Calculated properties

| crystal | system | functional | remark | ΔETS vs. neutral passivated site and a hole at the Si valence band maximum [eV] | E_final (ref. neutral passivated site + h⁺ at the Si VBM) [eV] |
|---|---|---|---|---|---|
| Si dangling bond back-bonded to three Si atoms near the SiO2/Si(001) interface | 0.7 Å into the Si from interface 2, total charge +1, reaction: Si-H → bare Si + H on a nearby anion | HISS | one path at one site in one model; the same calculation in HSE06 missed its lab check | 2.49 | 1.89 |